{"compound": "α-MgCl2", "space_group": "R-3m", "system": "sheet, 1 layer", "method": "PBE+D3(BJ)", "hole effective mass (harmonic mean over directions) [m₀]": 0.948}
{"compound": "AlN", "space_group": "F-43m", "system": "(110) surface, 6.2 Å film", "method": "PBE", "specific surface energy [J/m^2]": 2.20}
{"compound": "tetragonal zirconia (101)", "system": "5.9 Å thick layer", "method": "r²SCAN+D3(BJ)", "E_vac − E_CBM [eV]": 2.78, "measured": "ZrO2 (phase not stated): electron affinity = 2.5 eV"}
{"compound": "WC-type molybdenum monocarbide", "method": "PBE", "ΔEf [eV per atom]": -0.20, "measured": "formation enthalpy = -8.4 kJ/mol (simple hexagonal, 298 K)"}